Computed values

| formula | space group | method | result |
|---|---|---|---|
| tetragonal PdNi$_4$ | I4/mmm, tetragonal | MEAM (force field) | K$_0$ 187 GPa |
| Zn3CdHg6S2Te8 | Cm | r2SCAN | density 6.880 g/cm3; nearest-neighbor distance averaged over all atoms 2.664 Å; unit cell dimension a 36.60 Å; lattice parameter b 4.457 Å; unit-cell parameter c 7.704 Å; lattice angle β of the conventional cell 94.05 degrees |